| Crystal | System | Theory | Remark | Result |
|---|---|---|---|---|
| Si | interstitial yttrium atom, charge +2, spin 1/2, about C3v symmetry, nucleus: Si with 4 Si at 2.35 Å, 5.99 Å from the atom with the most spin, mean of 3 alike | HSE06 | - | site spin magnetisation (Voronoi-cell integration) 0.007 electrons; local s-channel spin population (PAW-sphere projection) 0.002 electrons; atomic p spin population ρ_p (PAW sphere) 0.002 electrons |
| transfer of an hfac ligand from adsorbed Zn(C2H5)(hfac) to the Ir(111) surface to leave adsorbed Zn(C2H5) | hfac: hexafluoroacetylacetonate | RPBE//rev-vdW-DF2 | the reactant is unbound in this method, so this means little | reaction barrier measured from the adsorbed reactant 0.24 eV |
| isolated system of one neutral cesium atom and one neutral mercury atom | lowest state found, impact parameter b = 0, vs. E_cm | scalar-relativistic ωB97M-V | not checked against measurements | classical turning point at 1000 eV 0.786 Å; classical turning point at 3000 eV 0.577 Å |
| one Cu atom on free-standing monolayer 1H-WSe2 with one W vacancy | - | rev-vdW-DF2 on r²SCAN+rVV10 geometries | not checked against measurements; assumes that the spin changes freely; leaving the opening costs more | top-to-bottom penetration barrier (E_b) from the as-landed adsorbed state 0.17 eV; out-of-plane diffusion barrier across the sheet from the bottom side, from the landing site 0.17 eV |
| gas-phase protolysis Ru(EtCp)2 + CH3OH → Ru(CH3O)(EtCp) + EtCpH | EtCpH: 1-ethylcyclopentadiene | ωB97M-V//ωB97X-D3(BJ) | this method missed its lab check on transition metals' reaction enthalpies | ΔH_rxn at 298 K 258.0 kJ mol⁻¹; ΔG of reaction at 100 °C and 1 bar 240.3 kJ mol⁻¹; ΔG of reaction at 200 °C and 1 bar 236.0 kJ mol⁻¹; ΔG of reaction at 300 °C and 1 bar 231.7 kJ mol⁻¹; ΔG of reaction at 400 °C and 1 bar 227.6 kJ mol⁻¹ |
| second intermediate in the aqueous cleavage of the Si-Ge bond of Si(GeH3)(OH)2-GeH3 (a cluster model of SiGe) by HF2⁻ with NH4⁺ | 3 further explicit waters, etchant at 1 mol/L, its parts already together, associative path; at this point: with the bond broken and a new group on the center | B3LYP-D4/C-PCM | - | Si–Ge distance to the leaving group 4.118 Å; d(Si–F) of the new bond 1.621 Å; ∠(new bond, bond to LG) 152 deg |
| a free-standing (100) film of 4 cation layers cut from body-centred tetragonal (P42/mnm) GaN | indexed on a 5.5 × 5.5 × 3.2 Å cell, bare | r²SCAN+rVV10 | not checked against measurements | γ_surf (mean of both faces) 1.5 J m⁻²; energy relative to bulk wurtzite (P63mc) 529.5 meV per cation; energy of the crystal that it was cut from relative to the bulk wurtzite (P63mc) phase 125.9 meV per cation; absolute vacuum-level difference between the two surfaces 0.00 eV |
| Al-doped m-HfO2 (P21/c, 6.25% cation substitution, 1.56% of O sites vacant for charge compensation, dopants filling successive cation planes normal to the polar-phase c axis) | supercell of Hf30Al2O63, σ_ij = 0 for all components | GGA-PBEsol | not checked against measurements | E − E_Pca2_1 -52.4 meV per formula unit |
| amorphous oxide with a metal composition of In:Ga:Zn = 3:1:2 | O atom (bonded to 2 In, 1 Ga and 1 Zn at 1.85 to 2.31 Å), defect-free, melt-quenched sample 2 | r²SCAN | such values missed their lab check; a learned potential made the glass | C_Q (e²qQ/h) of ¹⁷O 2.44 MHz; asymmetry parameter of the nuclear quadrupole interaction 0.44 |
| a-In-Zn-O (cation ratio In:Zn = 1:1) | O atom (neighbours In at 2.11 Å (which has 4 O), In at 2.17 Å (5 O), In at 2.21 Å (6 O), In at 2.53 Å (4 O); 3.21 Å from the defect) at an O vacancy (charge +1; the missing O was bonded to 3 In and 1 Zn; nearest metals In at 2.1 Å, In at 2.5 Å, Zn at 2.6 Å, In at 2.9 Å and Zn at 3.4 Å) | r²SCAN | not checked against measurements; a learned potential made the glass; it may ionize in a larger cell; this form is never the stable one in HSE06 | ¹⁷O isotropic hfcc -100 MHz; principal ¹⁷O hyperfine coupling constant of smallest magnitude -89.0 MHz; ¹⁷O hyperfine tensor eigenvalue of second-largest magnitude -89.0 MHz; oxygen-17 principal hyperfine parameter A of largest magnitude -122 MHz |
| CHOH(a) → CH(a) + OH(a) on the ruthenium (10-15) surface | - | r²SCAN+rVV10//rev-vdW-DF2 | the same calculation in rev-vdW-DF2 missed its lab check | reaction barrier measured from the adsorbed reactant 0.41 eV |
| elementary step CH2CHCH* + * → CHCHCH* + H* on Co(0001) | - | RPBE//rev-vdW-DF2 | - | reaction barrier measured from the adsorbed reactant 0.51 eV |
| 8-formula-unit BaTiO3 perovskite supercell with 1 Sn substituted for Ti | space group R3m, zero stress, pseudocubic axes with a ≤ b ≤ c | PBEsol on r²SCAN+rVV10 geometries | this method missed its lab check | high-frequency dielectric constant along a 5.68; relative permittivity at optical frequencies for E ∥ b 5.68; optical dielectric constant along the c axis 5.68 |
| α-cristobalite SiO2(101) with 4.9 single silanols per nm² | O atom (in CH2O; bonded to C, and to Si of the surface) of reacted HCHO (turned into CH3O2 (with OH from the slab, on Si)), coverage 0.61 per nm² | r²SCAN ΔSCF on r²SCAN+rVV10 geometries | its lab check passed, but had no case like this; other products may be lower | E_B(O 1s) (adsorbate-free surface E_vac = 0, calibrated to one experimental line) 538.10 eV; oxygen 1s core-electron binding energy shift (ΔCEBE) from the same level in the substrate 0.13 eV; initial-state O 1s chemical shift referenced to the substrate signal 0.05 eV; final-state contribution to the O 1s core-level shift relative to the substrate peak 0.08 eV |
| the aqueous cleavage of the Al-O bond of Al(OH)2(H2O)-OSi(OH)3 (a cluster model of a silicate of Al) by Cl⁻ | 3 further explicit waters, etchant at 1 mol/L, a path on which the metal first binds the new group | ωB97M-V/SMD//B3LYP-D4 | this method missed its lab check; includes the metal's uptake of water; the metal may hold too few waters; forms with a further bridge, which can be much lower, were left out | Gibbs free energy of the reactant complex relative to the separated reactants at 25 °C -19.6 kJ mol⁻¹; first transition-state free energy with respect to infinitely separated reactants (aluminum–chlorine bond formation and hydrogen transfer, 25 °C) 33.1 kJ mol⁻¹; ΔG of the intermediate vs. separated reactants (bond intact, new ligand other than H2O on the metal, 25 °C) 21.3 kJ mol⁻¹; ΔG(isolated reactants → transition state 2) for cleavage of the Al–O bond at 25 °C 35.8 kJ mol⁻¹; Gibbs free energy of the product complex relative to the separated reactants at 25 °C 13.4 kJ mol⁻¹ |
| Ca-Ta co-doped wurtzite AlN with 8.33% Ca and 4.17% Ta on the cation sites | zero external stress, single Al42Ca4Ta2N48 SQS cell, concerted ferroelectric switching via layered hexagonal geometry | r²SCAN+rVV10 | - | mean anion displacement relative to the cations 1.158 Å; effective charge of an anion over its travel -2.98 e |